Relaxed structures from a DFT study of Ni at the Σ11 (332)[1-10] symmetric tilt grain boundary in fcc Cu

They can include metastable forms and reference structures, such as a clean host or a free molecule. Learned potentials proposed many of the starting structures, and made any amorphous part.

A periodic cell (Cu247Ni), relaxed in r2SCAN with the first 40 atoms held:
248
Lattice="10.1135 0 0 5.0567 11.8591 0 0 0 24.1077" pbc="T T T"
Cu 1.264 0.145 0.593
Cu 3.793 0.145 0.593
Cu 6.321 0.145 0.593
Cu 8.849 0.145 0.593
Cu 2.528 2.314 0.646
Cu 5.057 2.314 0.646
Cu 7.585 2.314 0.646
Cu 10.113 2.314 0.646
Cu 3.793 4.415 1.07
Cu 6.321 4.415 1.07
Cu 8.849 4.415 1.07
Cu 11.377 4.415 1.07
Cu 5.057 6.715 1.414
Cu 7.585 6.715 1.414
Cu 10.113 6.715 1.414
Cu 12.641 6.715 1.414
Cu 6.321 8.959 1.498
Cu 8.849 8.959 1.498
Cu 11.377 8.959 1.498
Cu 13.906 8.959 1.498
Cu 3.793 3.03 22.609
Cu 6.321 3.03 22.609
Cu 8.849 3.03 22.609
Cu 11.377 3.03 22.609
Cu 2.528 0.786 22.694
Cu 5.057 0.786 22.694
Cu 7.585 0.786 22.694
Cu 10.113 0.786 22.694
Cu 6.321 10.344 23.037
Cu 8.849 10.344 23.037
Cu 11.377 10.344 23.037
Cu 13.906 10.344 23.037
Cu 3.793 6.074 23.515
Cu 6.321 6.074 23.515
Cu 8.849 6.074 23.515
Cu 11.377 6.074 23.515
Cu 5.057 8.244 23.462
Cu 7.585 8.244 23.462
Cu 10.113 8.244 23.462
Cu 12.641 8.244 23.462
Cu 5.057 10.947 2.365
Cu 7.585 10.947 2.365
Cu 10.113 10.947 2.365
Cu 12.642 10.947 2.365
Cu 1.264 1.306 2.699
Cu 3.792 1.307 2.698
Cu 6.321 1.306 2.698
Cu 8.849 1.306 2.698
Cu 2.527 3.45 2.986
Cu 5.056 3.45 2.987
Cu 7.584 3.45 2.987
Cu 10.113 3.45 2.986
Cu 3.792 5.652 3.298
Cu 6.32 5.652 3.298
Cu 8.849 5.651 3.298
Cu 11.377 5.652 3.297
Cu 5.056 7.885 3.578
Cu 7.584 7.885 3.578
Cu 10.112 7.884 3.577
Cu 12.642 7.884 3.577
Cu 6.319 9.939 4.191
Cu 8.847 9.937 4.188
Cu 11.376 9.936 4.187
Cu 13.905 9.937 4.188
Cu 2.527 0.229 4.617
Cu 5.055 0.229 4.616
Cu 7.583 0.229 4.616
Cu 10.112 0.229 4.618
Cu 1.262 2.409 4.922
Cu 3.789 2.408 4.923
Cu 6.319 2.408 4.921
Cu 8.849 2.408 4.923
Cu 2.527 4.593 5.212
Cu 5.056 4.592 5.212
Cu 7.584 4.592 5.212
Cu 10.112 4.593 5.212
Cu 3.793 6.787 5.52
Cu 6.32 6.788 5.521
Cu 8.848 6.788 5.52
Cu 11.377 6.788 5.519
Cu 5.057 8.9 6.028
Cu 7.584 8.9 6.028
Cu 10.112 8.898 6.027
Cu 12.642 8.898 6.027
Cu 6.32 11.015 6.548
Cu 8.849 11.008 6.536
Cu 11.377 11.008 6.536
Cu 13.905 11.008 6.536
Cu 5.055 1.34 6.845
Cu 7.587 1.34 6.846
Cu 2.522 1.336 6.851
Cu 10.119 1.336 6.851
Cu 3.792 3.523 7.135
Cu 6.322 3.522 7.136
Cu 8.851 3.523 7.135
Cu 11.379 3.524 7.134
Cu 2.529 5.706 7.439
Cu 5.057 5.706 7.44
Cu 7.585 5.706 7.44
Cu 10.113 5.706 7.439
Cu 3.794 7.862 7.869
Cu 6.32 7.863 7.871
Cu 8.846 7.862 7.87
Cu 11.377 7.859 7.866
Cu 5.062 9.923 8.477
Cu 7.578 9.923 8.477
Cu 10.111 9.912 8.476
Cu 12.641 9.912 8.476
Ni 1.263 0.285 8.756
Cu 3.778 0.283 8.758
Cu 6.319 0.283 8.758
Cu 8.86 0.283 8.759
Cu 2.523 2.471 9.066
Cu 5.056 2.481 9.07
Cu 7.586 2.481 9.07
Cu 10.119 2.471 9.066
Cu 3.788 4.623 9.355
Cu 6.319 4.625 9.356
Cu 8.851 4.623 9.355
Cu 11.376 4.624 9.354
Cu 5.053 6.846 9.689
Cu 7.583 6.845 9.689
Cu 10.111 6.848 9.688
Cu 12.639 6.849 9.688
Cu 3.79 8.835 10.557
Cu 6.316 8.83 10.561
Cu 8.843 8.835 10.556
Cu 11.373 8.835 10.557
Cu 5.061 11.085 10.634
Cu 7.574 11.085 10.634
Cu 10.108 11.079 10.638
Cu 12.64 11.08 10.639
Cu 1.265 1.507 10.972
Cu 3.795 1.519 10.986
Cu 6.322 1.519 10.986
Cu 8.849 1.519 10.987
Cu 2.526 3.615 11.403
Cu 5.055 3.619 11.405
Cu 7.584 3.62 11.406
Cu 10.114 3.615 11.403
Cu 3.788 5.787 11.458
Cu 6.317 5.788 11.459
Cu 8.848 5.787 11.458
Cu 11.375 5.786 11.457
Cu 6.318 11.717 12.643
Cu 8.845 11.713 12.643
Cu 11.373 11.714 12.643
Cu 13.902 11.713 12.644
Cu 5.053 9.549 12.698
Cu 7.584 9.549 12.698
Cu 10.11 9.547 12.697
Cu 12.639 9.547 12.698
Cu 3.789 7.447 13.12
Cu 6.317 7.45 13.119
Cu 8.845 7.446 13.121
Cu 11.374 7.447 13.119
Cu 1.263 2.901 13.544
Cu 3.791 2.903 13.546
Cu 8.848 2.903 13.546
Cu 2.525 5.147 13.463
Cu 5.053 5.149 13.464
Cu 7.582 5.149 13.464
Cu 10.111 5.146 13.463
Cu 6.319 2.907 13.551
Cu 2.526 0.916 14.413
Cu 5.054 0.917 14.413
Cu 7.582 0.917 14.413
Cu 10.11 0.916 14.413
Cu 6.318 10.556 14.748
Cu 11.375 10.556 14.749
Cu 8.847 10.556 14.75
Cu 13.903 10.556 14.751
Cu 5.054 8.411 15.037
Cu 7.583 8.411 15.037
Cu 10.111 8.412 15.037
Cu 12.639 8.412 15.037
Cu 3.789 6.211 15.349
Cu 6.318 6.212 15.348
Cu 8.846 6.211 15.349
Cu 11.374 6.211 15.348
Cu 2.527 3.979 15.627
Cu 5.055 3.98 15.628
Cu 7.584 3.98 15.628
Cu 10.112 3.979 15.627
Cu 1.263 1.927 16.236
Cu 3.791 1.927 16.236
Cu 6.319 1.927 16.236
Cu 8.848 1.927 16.236
Cu 5.056 11.634 16.666
Cu 7.584 11.635 16.666
Cu 10.113 11.635 16.666
Cu 12.641 11.635 16.666
Cu 6.321 9.454 16.97
Cu 8.849 9.453 16.972
Cu 11.377 9.453 16.971
Cu 13.906 9.453 16.972
Cu 5.055 7.27 17.264
Cu 7.583 7.27 17.264
Cu 10.112 7.27 17.263
Cu 12.64 7.27 17.263
Cu 3.792 5.077 17.571
Cu 6.321 5.077 17.571
Cu 8.849 5.077 17.571
Cu 11.377 5.077 17.571
Cu 2.527 2.966 18.079
Cu 5.055 2.966 18.078
Cu 7.584 2.966 18.078
Cu 10.112 2.966 18.078
Cu 1.262 0.856 18.587
Cu 3.79 0.856 18.586
Cu 6.319 0.856 18.587
Cu 8.847 0.856 18.587
Cu 5.056 10.521 18.895
Cu 7.584 10.522 18.894
Cu 10.113 10.522 18.895
Cu 12.641 10.522 18.895
Cu 3.79 8.338 19.187
Cu 6.319 8.339 19.187
Cu 8.847 8.339 19.187
Cu 11.375 8.339 19.187
Cu 5.055 6.158 19.492
Cu 7.583 6.158 19.492
Cu 10.111 6.158 19.492
Cu 12.64 6.158 19.492
Cu 3.791 4.006 19.92
Cu 6.319 4.006 19.92
Cu 8.848 4.006 19.92
Cu 11.376 4.006 19.92
Cu 2.527 1.953 20.529
Cu 5.055 1.953 20.529
Cu 7.584 1.953 20.529
Cu 10.112 1.953 20.529
Cu 6.321 11.581 20.81
Cu 8.849 11.581 20.81
Cu 11.378 11.581 20.809
Cu 13.906 11.58 20.81
Cu 5.057 9.38 21.121
Cu 7.585 9.38 21.121
Cu 10.113 9.38 21.121
Cu 12.641 9.38 21.121
Cu 3.792 7.236 21.41
Cu 6.321 7.236 21.41
Cu 8.849 7.236 21.41
Cu 11.377 7.236 21.41
Cu 2.528 5.017 21.743
Cu 5.057 5.017 21.744
Cu 7.585 5.017 21.744
Cu 10.113 5.017 21.743

A periodic cell (Cu247Ni), relaxed in r2SCAN with the first 40 atoms held:
248
Lattice="10.1135 0 0 5.0567 11.8591 0 0 0 24.1077" pbc="T T T"
Cu 1.264 0.145 0.593
Cu 3.793 0.145 0.593
Cu 6.321 0.145 0.593
Cu 8.849 0.145 0.593
Cu 2.528 2.314 0.646
Cu 5.057 2.314 0.646
Cu 7.585 2.314 0.646
Cu 10.113 2.314 0.646
Cu 3.793 4.415 1.07
Cu 6.321 4.415 1.07
Cu 8.849 4.415 1.07
Cu 11.377 4.415 1.07
Cu 5.057 6.715 1.414
Cu 7.585 6.715 1.414
Cu 10.113 6.715 1.414
Cu 12.641 6.715 1.414
Cu 6.321 8.959 1.498
Cu 8.849 8.959 1.498
Cu 11.377 8.959 1.498
Cu 13.906 8.959 1.498
Cu 3.793 3.03 22.609
Cu 6.321 3.03 22.609
Cu 8.849 3.03 22.609
Cu 11.377 3.03 22.609
Cu 2.528 0.786 22.694
Cu 5.057 0.786 22.694
Cu 7.585 0.786 22.694
Cu 10.113 0.786 22.694
Cu 6.321 10.344 23.037
Cu 8.849 10.344 23.037
Cu 11.377 10.344 23.037
Cu 13.906 10.344 23.037
Cu 3.793 6.074 23.515
Cu 6.321 6.074 23.515
Cu 8.849 6.074 23.515
Cu 11.377 6.074 23.515
Cu 5.057 8.244 23.462
Cu 7.585 8.244 23.462
Cu 10.113 8.244 23.462
Cu 12.641 8.244 23.462
Cu 5.057 10.947 2.366
Cu 7.585 10.947 2.365
Cu 10.113 10.947 2.365
Cu 12.642 10.947 2.365
Cu 1.264 1.307 2.699
Cu 3.792 1.307 2.698
Cu 6.321 1.307 2.699
Cu 8.849 1.307 2.699
Cu 2.527 3.451 2.986
Cu 5.056 3.451 2.986
Cu 7.584 3.451 2.986
Cu 10.112 3.451 2.987
Cu 3.792 5.652 3.298
Cu 6.32 5.652 3.298
Cu 8.848 5.652 3.298
Cu 11.377 5.652 3.297
Cu 5.056 7.886 3.578
Cu 7.584 7.886 3.577
Cu 10.113 7.885 3.577
Cu 12.641 7.886 3.577
Cu 6.319 9.938 4.189
Cu 8.848 9.938 4.188
Cu 11.376 9.938 4.188
Cu 13.905 9.938 4.189
Cu 2.526 0.23 4.619
Cu 5.054 0.23 4.617
Cu 7.583 0.23 4.619
Cu 10.111 0.231 4.619
Cu 1.262 2.411 4.923
Cu 3.79 2.41 4.922
Cu 6.318 2.41 4.922
Cu 8.847 2.411 4.923
Cu 2.527 4.594 5.212
Cu 5.055 4.594 5.213
Cu 7.584 4.594 5.213
Cu 10.112 4.594 5.213
Cu 3.792 6.789 5.52
Cu 6.321 6.789 5.52
Cu 8.848 6.789 5.519
Cu 11.377 6.789 5.519
Cu 5.056 8.9 6.03
Cu 7.584 8.9 6.029
Cu 10.112 8.899 6.027
Cu 12.641 8.9 6.029
Cu 6.319 11.011 6.542
Cu 8.848 11.009 6.54
Cu 11.376 11.009 6.539
Cu 13.905 11.011 6.542
Cu 2.527 1.343 6.848
Cu 5.056 1.343 6.847
Cu 7.585 1.343 6.848
Cu 10.113 1.345 6.851
Cu 3.792 3.526 7.137
Cu 6.322 3.526 7.137
Cu 8.85 3.526 7.138
Cu 11.378 3.526 7.138
Cu 2.527 5.708 7.441
Cu 5.057 5.708 7.439
Cu 7.588 5.708 7.441
Cu 10.114 5.71 7.44
Cu 3.791 7.861 7.869
Cu 6.32 7.861 7.869
Cu 8.848 7.862 7.868
Cu 11.376 7.862 7.868
Cu 5.055 9.913 8.484
Cu 7.583 9.914 8.482
Cu 10.112 9.913 8.482
Cu 12.64 9.913 8.482
Cu 1.261 0.29 8.768
Cu 3.79 0.287 8.763
Cu 6.32 0.286 8.763
Cu 8.848 0.29 8.767
Cu 2.528 2.485 9.073
Cu 5.057 2.486 9.073
Cu 7.586 2.484 9.073
Cu 10.114 2.491 9.081
Cu 3.79 4.632 9.354
Cu 6.321 4.631 9.354
Cu 8.853 4.628 9.36
Cu 11.371 4.628 9.36
Cu 5.053 6.851 9.689
Cu 7.584 6.852 9.691
Cu 10.11 6.855 9.69
Cu 12.636 6.852 9.691
Cu 3.788 8.835 10.564
Cu 6.316 8.835 10.564
Cu 8.844 8.838 10.563
Cu 11.374 8.837 10.564
Cu 5.053 11.082 10.646
Cu 7.58 11.085 10.645
Cu 10.11 11.083 10.645
Cu 12.64 11.085 10.645
Cu 1.255 1.542 11.006
Cu 3.79 1.527 10.993
Cu 6.325 1.526 10.993
Cu 8.861 1.541 11.005
Cu 2.517 3.631 11.394
Cu 5.055 3.627 11.4
Cu 7.593 3.629 11.396
Ni 10.111 3.64 11.381
Cu 3.787 5.795 11.458
Cu 6.318 5.793 11.458
Cu 8.85 5.785 11.457
Cu 11.368 5.786 11.457
Cu 6.317 11.721 12.649
Cu 8.845 11.719 12.649
Cu 11.373 11.719 12.649
Cu 13.901 11.721 12.649
Cu 10.11 9.549 12.703
Cu 5.053 9.552 12.703
Cu 7.582 9.551 12.703
Cu 12.638 9.551 12.703
Cu 6.317 7.45 13.121
Cu 8.844 7.446 13.118
Cu 11.373 7.447 13.117
Cu 3.788 7.45 13.121
Cu 10.108 5.13 13.45
Cu 1.254 2.893 13.496
Cu 3.788 2.904 13.535
Cu 6.321 2.904 13.536
Cu 8.856 2.893 13.497
Cu 2.524 5.146 13.46
Cu 5.052 5.149 13.461
Cu 7.58 5.146 13.46
Cu 2.525 0.925 14.418
Cu 5.054 0.924 14.416
Cu 7.583 0.925 14.418
Cu 10.111 0.924 14.417
Cu 6.318 10.559 14.752
Cu 8.847 10.559 14.753
Cu 11.374 10.559 14.753
Cu 13.902 10.558 14.752
Cu 5.054 8.411 15.038
Cu 7.583 8.411 15.037
Cu 10.11 8.41 15.035
Cu 12.637 8.411 15.037
Cu 3.786 6.208 15.345
Cu 6.319 6.208 15.345
Cu 8.848 6.206 15.342
Cu 11.371 6.206 15.342
Cu 2.525 3.97 15.617
Cu 5.055 3.975 15.622
Cu 7.586 3.97 15.617
Cu 10.113 3.968 15.611
Cu 1.263 1.924 16.244
Cu 3.792 1.926 16.242
Cu 6.319 1.926 16.242
Cu 8.848 1.924 16.244
Cu 5.056 11.633 16.668
Cu 7.585 11.633 16.669
Cu 10.113 11.634 16.668
Cu 12.64 11.633 16.669
Cu 6.321 9.451 16.971
Cu 8.849 9.451 16.971
Cu 11.376 9.451 16.972
Cu 13.905 9.451 16.972
Cu 5.054 7.266 17.26
Cu 7.584 7.267 17.261
Cu 10.111 7.267 17.26
Cu 12.638 7.267 17.261
Cu 3.791 5.073 17.566
Cu 6.321 5.073 17.566
Cu 8.849 5.072 17.562
Cu 11.377 5.072 17.563
Cu 2.527 2.965 18.081
Cu 5.055 2.966 18.081
Cu 7.583 2.965 18.081
Cu 10.112 2.966 18.079
Cu 1.262 0.854 18.59
Cu 3.79 0.855 18.589
Cu 6.319 0.855 18.589
Cu 8.847 0.854 18.59
Cu 5.055 10.519 18.895
Cu 7.584 10.519 18.896
Cu 10.112 10.52 18.895
Cu 12.64 10.519 18.896
Cu 3.79 8.335 19.186
Cu 6.318 8.335 19.186
Cu 8.846 8.336 19.186
Cu 11.374 8.336 19.186
Cu 5.055 6.155 19.489
Cu 7.583 6.155 19.488
Cu 10.111 6.155 19.487
Cu 12.639 6.155 19.489
Cu 3.791 4.005 19.921
Cu 6.319 4.005 19.921
Cu 8.848 4.006 19.92
Cu 11.376 4.006 19.92
Cu 2.527 1.953 20.531
Cu 5.055 1.953 20.53
Cu 7.584 1.953 20.531
Cu 10.112 1.954 20.53
Cu 6.321 11.579 20.811
Cu 8.849 11.579 20.811
Cu 11.378 11.579 20.81
Cu 13.906 11.579 20.811
Cu 5.056 9.378 21.121
Cu 7.584 9.378 21.121
Cu 10.113 9.378 21.121
Cu 12.641 9.378 21.122
Cu 3.792 7.234 21.409
Cu 6.321 7.234 21.408
Cu 8.849 7.234 21.408
Cu 11.377 7.234 21.408
Cu 2.528 5.016 21.744
Cu 5.056 5.016 21.744
Cu 7.585 5.016 21.743
Cu 10.113 5.016 21.743

A periodic cell (Cu247Ni), relaxed in r2SCAN with the first 40 atoms held:
248
Lattice="10.1135 0 0 5.0567 11.8591 0 0 0 24.1077" pbc="T T T"
Cu 1.264 0.145 0.593
Cu 3.793 0.145 0.593
Cu 6.321 0.145 0.593
Cu 8.849 0.145 0.593
Cu 2.528 2.314 0.646
Cu 5.057 2.314 0.646
Cu 7.585 2.314 0.646
Cu 10.113 2.314 0.646
Cu 3.793 4.415 1.07
Cu 6.321 4.415 1.07
Cu 8.849 4.415 1.07
Cu 11.377 4.415 1.07
Cu 5.057 6.715 1.414
Cu 7.585 6.715 1.414
Cu 10.113 6.715 1.414
Cu 12.641 6.715 1.414
Cu 6.321 8.959 1.498
Cu 8.849 8.959 1.498
Cu 11.377 8.959 1.498
Cu 13.906 8.959 1.498
Cu 3.793 3.03 22.609
Cu 6.321 3.03 22.609
Cu 8.849 3.03 22.609
Cu 11.377 3.03 22.609
Cu 2.528 0.786 22.694
Cu 5.057 0.786 22.694
Cu 7.585 0.786 22.694
Cu 10.113 0.786 22.694
Cu 6.321 10.344 23.037
Cu 8.849 10.344 23.037
Cu 11.377 10.344 23.037
Cu 13.906 10.344 23.037
Cu 3.793 6.074 23.515
Cu 6.321 6.074 23.515
Cu 8.849 6.074 23.515
Cu 11.377 6.074 23.515
Cu 5.057 8.244 23.462
Cu 7.585 8.244 23.462
Cu 10.113 8.244 23.462
Cu 12.641 8.244 23.462
Cu 5.057 10.946 2.366
Cu 7.586 10.946 2.366
Cu 10.113 10.946 2.366
Cu 12.641 10.946 2.366
Cu 1.264 1.308 2.698
Cu 3.792 1.308 2.697
Cu 6.321 1.308 2.697
Cu 8.849 1.308 2.698
Cu 2.528 3.452 2.987
Cu 5.056 3.452 2.986
Cu 7.584 3.452 2.987
Cu 10.113 3.453 2.987
Cu 3.792 5.653 3.298
Cu 6.32 5.653 3.298
Cu 8.849 5.653 3.299
Cu 11.377 5.653 3.299
Cu 5.056 7.885 3.578
Cu 7.585 7.885 3.579
Cu 10.113 7.885 3.581
Cu 12.64 7.885 3.579
Cu 6.32 9.937 4.19
Cu 8.848 9.936 4.191
Cu 11.375 9.936 4.191
Cu 13.904 9.937 4.19
Cu 2.528 0.23 4.617
Cu 5.054 0.231 4.615
Cu 7.581 0.23 4.617
Cu 10.112 0.231 4.614
Cu 1.262 2.412 4.921
Cu 3.791 2.412 4.921
Cu 6.318 2.412 4.921
Cu 8.847 2.412 4.921
Cu 2.527 4.597 5.213
Cu 5.055 4.597 5.212
Cu 7.584 4.596 5.213
Cu 10.112 4.597 5.214
Cu 3.791 6.79 5.521
Cu 6.321 6.79 5.521
Cu 8.849 6.792 5.524
Cu 11.376 6.792 5.524
Cu 5.056 8.898 6.031
Cu 7.585 8.898 6.032
Cu 10.113 8.902 6.039
Cu 12.64 8.898 6.031
Cu 6.321 11.01 6.533
Cu 8.854 11.006 6.54
Cu 11.37 11.007 6.54
Cu 13.904 11.011 6.533
Cu 2.529 1.343 6.844
Cu 5.056 1.345 6.843
Cu 7.583 1.343 6.844
Cu 10.113 1.344 6.843
Cu 3.793 3.528 7.135
Cu 6.322 3.528 7.135
Cu 8.85 3.528 7.136
Cu 11.378 3.528 7.136
Cu 2.526 5.713 7.442
Cu 5.057 5.71 7.441
Cu 7.587 5.713 7.442
Cu 10.114 5.714 7.444
Cu 3.789 7.863 7.875
Cu 6.322 7.863 7.874
Cu 8.854 7.873 7.883
Cu 11.371 7.873 7.884
Cu 5.055 9.915 8.472
Cu 7.595 9.919 8.47
Ni 10.112 9.921 8.458
Cu 12.629 9.921 8.468
Cu 1.263 0.284 8.756
Cu 3.796 0.275 8.753
Cu 6.313 0.276 8.754
Cu 8.847 0.285 8.756
Cu 2.53 2.48 9.069
Cu 5.057 2.482 9.069
Cu 7.583 2.481 9.069
Cu 10.113 2.482 9.07
Cu 3.791 4.627 9.356
Cu 6.32 4.627 9.355
Cu 8.848 4.626 9.357
Cu 11.377 4.626 9.357
Cu 5.053 6.846 9.693
Cu 7.584 6.846 9.695
Cu 10.11 6.844 9.699
Cu 12.636 6.846 9.696
Cu 3.786 8.837 10.548
Cu 6.318 8.837 10.549
Cu 8.85 8.853 10.514
Cu 11.367 8.855 10.512
Cu 5.052 11.078 10.637
Cu 7.579 11.08 10.636
Cu 10.108 11.07 10.624
Cu 12.639 11.081 10.636
Cu 1.266 1.515 10.987
Cu 3.795 1.513 10.984
Cu 6.321 1.514 10.985
Cu 8.85 1.516 10.987
Cu 2.528 3.613 11.408
Cu 5.055 3.615 11.406
Cu 7.582 3.613 11.408
Cu 10.111 3.612 11.408
Cu 3.788 5.783 11.461
Cu 6.317 5.784 11.461
Cu 8.845 5.778 11.463
Cu 11.374 5.778 11.463
Cu 6.318 11.707 12.642
Cu 8.848 11.707 12.64
Cu 11.369 11.707 12.639
Cu 13.899 11.708 12.642
Cu 5.053 9.541 12.694
Cu 7.584 9.539 12.689
Cu 10.11 9.536 12.681
Cu 12.636 9.538 12.688
Cu 3.789 7.444 13.121
Cu 6.317 7.444 13.121
Cu 8.844 7.441 13.122
Cu 11.375 7.441 13.121
Cu 2.525 5.143 13.468
Cu 5.053 5.145 13.466
Cu 7.58 5.143 13.468
Cu 10.109 5.144 13.468
Cu 1.262 2.901 13.552
Cu 3.791 2.902 13.553
Cu 6.318 2.902 13.553
Cu 8.847 2.901 13.552
Cu 2.526 0.912 14.41
Cu 5.053 0.911 14.411
Cu 7.58 0.911 14.41
Cu 10.11 0.911 14.41
Cu 8.846 10.549 14.744
Cu 11.374 10.549 14.743
Cu 6.318 10.55 14.747
Cu 13.902 10.55 14.746
Cu 5.054 8.408 15.036
Cu 7.582 8.408 15.037
Cu 10.11 8.408 15.033
Cu 12.639 8.408 15.037
Cu 3.789 6.209 15.35
Cu 6.318 6.209 15.35
Cu 8.845 6.208 15.351
Cu 11.374 6.209 15.351
Cu 2.526 3.977 15.632
Cu 5.055 3.978 15.63
Cu 7.584 3.977 15.632
Cu 10.112 3.977 15.632
Cu 1.262 1.923 16.234
Cu 3.791 1.924 16.234
Cu 6.319 1.924 16.234
Cu 8.847 1.923 16.234
Cu 5.055 11.631 16.664
Cu 7.584 11.63 16.663
Cu 10.112 11.63 16.662
Cu 12.64 11.631 16.662
Cu 6.32 9.451 16.971
Cu 8.849 9.45 16.969
Cu 11.377 9.45 16.969
Cu 13.905 9.451 16.971
Cu 5.055 7.269 17.264
Cu 7.583 7.269 17.265
Cu 10.111 7.269 17.263
Cu 12.64 7.269 17.265
Cu 3.792 5.076 17.573
Cu 6.32 5.076 17.573
Cu 8.849 5.075 17.574
Cu 11.377 5.076 17.574
Cu 2.526 2.963 18.078
Cu 5.055 2.964 18.077
Cu 7.583 2.963 18.078
Cu 10.111 2.963 18.078
Cu 1.262 0.853 18.585
Cu 3.79 0.853 18.584
Cu 6.318 0.853 18.584
Cu 8.846 0.853 18.585
Cu 5.055 10.52 18.894
Cu 7.584 10.52 18.893
Cu 10.112 10.52 18.893
Cu 12.64 10.52 18.893
Cu 3.79 8.338 19.187
Cu 6.318 8.338 19.187
Cu 8.847 8.338 19.187
Cu 11.375 8.338 19.187
Cu 5.055 6.157 19.493
Cu 7.583 6.157 19.494
Cu 10.111 6.157 19.493
Cu 12.64 6.157 19.494
Cu 3.791 4.004 19.92
Cu 6.319 4.004 19.92
Cu 8.847 4.004 19.92
Cu 11.376 4.004 19.92
Cu 2.527 1.952 20.528
Cu 5.055 1.952 20.528
Cu 7.583 1.952 20.528
Cu 10.111 1.951 20.528
Cu 6.321 11.58 20.809
Cu 8.849 11.58 20.809
Cu 11.378 11.58 20.809
Cu 13.906 11.58 20.809
Cu 5.056 9.38 21.121
Cu 7.585 9.38 21.121
Cu 10.113 9.38 21.121
Cu 12.641 9.38 21.121
Cu 3.792 7.236 21.41
Cu 6.321 7.236 21.41
Cu 8.849 7.236 21.411
Cu 11.377 7.236 21.41
Cu 2.528 5.016 21.744
Cu 5.056 5.016 21.744
Cu 7.584 5.016 21.744
Cu 10.113 5.016 21.744
